Simulation summary

Compound & Symmetry & Method & Remark & Result \\
\hline
Rb2CuTaS4 & Fddd, #70 & r²SCAN & - & theoretical Kane energy of the transition across the least direct gap 0.46 eV \\
BiTeCl & P63mc & r²SCAN+D4 & - & volume 33.5 Å³/atom \\
CuScSeS & P3m1, #156 & r²SCAN & without LO-TO splitting & top optical phonon 297 cm-1 \\
Cd3AsSeCl & Cm, #8 & r²SCAN & - & mean mass of the heavier carrier 0.45 mₑ \\